Formula & System & Theory & Remark & Log10 of the net rate per site in s⁻¹, ignoring competing reactions (250 °C) & Log10 of the net rate per site in s⁻¹, ignoring competing reactions (400 °C) & Log10 of the net rate per site in s⁻¹, ignoring competing reactions (550 °C) \\
\hline
dehydrated amorphous SiO$_2$ with 1.4 free OH groups per nm² and strained, exposed Si atoms & reaction [C4H9S]* + MoO2Cl2 → Cl* + [C4H9S]MoO2Cl at a full inhibitor layer of butanethiol (bound by BuSH → C4H9S* + H*; 0.7 per nm²), 1.45 nm² cell, gas at 10 Pa & transition-state theory on ωB97M-V//r2SCAN+rVV10 & not checked against measurements; one patch of a glass that a learned potential made; the slab has a lower form; with estimated vibrations & -5.2 & -4.2 & -3.6 \\